Formula & Symmetry & System & Functional & Quadrupole coupling eQVzz/h of ²⁷Al [MHz] & Net spin on the atom (in its Voronoi cell) [electrons] \\
\hline
wurtzite AlN & P63mc & Ge on Al's site next to Ti on Al's site, charge +1, spin 1/2, about Cs symmetry, nucleus: Al with 4 N at 1.87 to 1.90 Å, 3.16 Å from the atom with the most spin, mean of 2 alike & DD-PBE0 on HSE06 geometries & 2.15 & 0.003 \\